Task: estimate the DFT (r2SCAN) result for C3Ni5Tb2 (space group P4/mbm, No. 127).
Answer: formation energy per atom -0.4 eV atom⁻¹